Simulation summary

## hexagonal niobium disilicide [#180], silicon-site magnesium (Mg_{Si})
r2SCAN results
Bader charge of Mg: 1.55 e
magnetic moment of Mg: 0 μB
relaxation volume: 6.3 Å³
shortest Mg-Si distance: 2.61 Å
shortest Mg-Nb distance: 2.71 Å

## interstitial Mg in amorphous Ru72B28, starting positions at the largest voids, after relaxation, mean over sites
r2SCAN results
remark: a learned potential made the glass
Bader charge of Mg (at rest): 1.61 e
Bader volume of Mg (at rest): 5.0 Å³
magnetic moment of Mg (at rest): 0 μB
distance from Mg to its nearest atom (at rest): 2.39 Å

## interstitial Mg in amorphous Ta40W35Si25, starting positions at the largest voids, after relaxation, mean over sites
r2SCAN results
remark: a learned potential made the glass
Bader charge of Mg (at the easiest hop's saddle): 1.53 e
Bader volume of Mg (at the easiest hop's saddle): 4.9 Å³
magnetic moment of Mg (at the easiest hop's saddle): 0 μB
distance from Mg to its nearest atom (at the easiest hop's saddle): 2.41 Å

## trigonal niobium subnitride [#162], niobium-site magnesium (Mg_{Nb})
r2SCAN results
Bader charge of Mg: 1.64 e
magnetic moment of Mg: 0 μB
relaxation volume: -0.3 Å³
shortest Mg-N distance: 2.20 Å

## rocksalt magnesium monoxide, lithium–boron defect pair (Li_{Mg}–B_{Mg}), charge state 0
r2SCAN results
Bader charge of Mg (one atom 4.5 Å from the defect's centre): 1.67 e

## interstitial Mg in amorphous W36Si14N50, starting positions at the largest voids, after relaxation, mean over sites
r2SCAN results
remark: a learned potential made the glass
Bader charge of Mg (at the easiest hop's saddle): 1.70 e
Bader volume of Mg (at the easiest hop's saddle): 5.5 Å³
magnetic moment of Mg (at the easiest hop's saddle): 0 μB
distance from Mg to its nearest atom (at the easiest hop's saddle): 2.00 Å

## α-aluminum(III) oxide [#167], magnesium–chlorine defect pair (Mg_{Al}–Cl_{O}), charge 0, atom: Mg with 5 O at 1.87 to 2.21 Å and 1 Cl at 2.29 Å, part of the defect
r2SCAN results
Bader charge of Mg (ground state): 1.65 e

## 4H-carborundum [#186], nitrogen–magnesium defect pair (N_{C}–Mg_{Si}), 4H polytype, charge -1, on the Si site with 4 C at 1.88 to 1.89 Å and the C site with 4 Si at 1.88 to 1.90 Å, atom: Mg with 3 C at 2.07 to 2.09 Å and 1 N at 2.09 Å, part of the defect
r2SCAN results
Bader charge of Mg (ground state): 1.57 e